Computed values

harmonic transition-state theory on rev-vdW-DF2 predicts that the reaction star-C4* → CCC* + C* on Al/Rh-terminated RhAl(110) (star-C4: three bare carbon atoms around a fourth) (remark: this method missed its lab check on barriers) has a log₁₀ of the forward rate constant k_f (s⁻¹) at 200 °C of 4.4, a log₁₀ of the forward rate constant k_f (s⁻¹) at 300 °C of 6.0, a log₁₀ of the forward rate constant k_f (s⁻¹) at 400 °C of 7.1 and a 300 °C reverse rate constant per site at unit coverages, log10(k/s⁻¹) of 0.7.

harmonic transition-state theory on RPBE//rev-vdW-DF2 predicts that the elementary step cyclo[C(CH)CCCCHCH]* + O* -> cyclo[C(C)CCCCHCH]* + OH* on the Ru(10-15) surface has a common logarithm of the rate constant of the forward reaction in s⁻¹ per site, at 200 °C and unit coverages of -4.6, a common logarithm of the rate constant of the forward reaction in s⁻¹ per site, at 300 °C and unit coverages of -1.5, a common logarithm of the rate constant of the forward reaction in s⁻¹ per site, at 400 °C and unit coverages of 0.7 and a 300 °C reverse rate constant per site at unit coverages, log10(k/s⁻¹) of 1.9.

ωB97M-V/SMD//B3LYP-D4 with no outer waters predicts that the aqueous conversion of [Co(H2O)6]³⁺ (octahedral, singlet) to [Co(H2O)6]³⁺ (octahedral, quintet) (remark: not checked against measurements) has a standard ΔG at 25 °C of 48.0 kJ/mol.

transition-state theory on rev-vdW-DF2//r²SCAN+rVV10 predicts that trimethylaluminium adsorbed on a full inhibitor layer of bis(dimethylamino)dimethylsilane (bound by SiMe2(NMe2)2 → SiC4H12N* + C2H6N*; 1.3 per nm²), less one molecule per cell, on bare W(110) (1.48 nm² cell) (remark: not checked against measurements; with estimated vibrations) has a k_B T² d ln k_des/dT for molecular desorption at 250 °C of 1.90 eV, a log10 k_des (k_des in s⁻¹) for desorption of the intact molecule at 150 °C of -3.4, a log10 k_des (k_des in s⁻¹) for desorption of the intact molecule at 250 °C of 1.0 and a log10 k_des (k_des in s⁻¹) for desorption of the intact molecule at 350 °C of 3.9.

PBE0-D3(BJ)//ωB97X-D3(BJ) gives the gas-phase ligand exchange WF6 + AlCl3 → WClF5 + AlCl2F (remark: not checked against measurements; a lower saddle may exist) a TS enthalpy at 298 K relative to separated reactants (singlet pathway, step 2 of 2) of 38.9 kJ/mol.

LAK on r²SCAN geometries gives an O atom (neighbours In at 2.08 Å (which has 3 O), In at 2.12 Å (5 O), In at 2.29 Å (6 O); 2.53 Å from the defect) at an O vacancy (charge +1; the missing O was bonded to 4 In; nearest metals In at 1.7 Å, In at 2.4 Å, In at 2.5 Å, In at 2.8 Å and Zn at 3.6 Å) in amorphous indium zinc oxide with an atomic In:Zn ratio of 2:1 (remark: a learned potential made the glass; it may ionize in a larger cell; this form is never the stable one in HSE06) a s-like net spin within the atom's PAW radius of 0.004 electrons and a p contribution to the atom's net spin in its projector augmented-wave (PAW) sphere of 0.063 electrons.

optB88-vdW//rev-vdW-DF2 predicts that the reaction of adsorbed RuF5 with adsorbed H to form adsorbed RuF4 and adsorbed HF on the (110) surface of CsCl-structured RuSi terminated by both Ru and Si (remark: this method puts whole depositions too far uphill) has a ΔE_r (each adsorbed species calculated separately) of 0.20 eV.

LAK on r²SCAN geometries predicts that a Ga atom (neighbours O at 1.84, 1.84 and 1.85 Å; nearest metal Ga at 3.03 Å; 1.67 Å from the defect) with the most spin in its sphere at an O vacancy (charge +1; the missing O was bonded to 3 Ga; nearest metals Ga at 1.7 Å, Ga at 1.9 Å, Ga at 2.1 Å, Ga at 3.0 Å and Ga at 3.5 Å) in amorphous Ga2O3 (remark: a learned potential made the glass; this form is never the stable one in HSE06) has a s-like net spin within the atom's PAW radius of 0.088 electrons, a p contribution to the atom's net spin in its projector augmented-wave (PAW) sphere of 0.092 electrons and a local d spin magnetization in the PAW sphere of 0.009 electrons.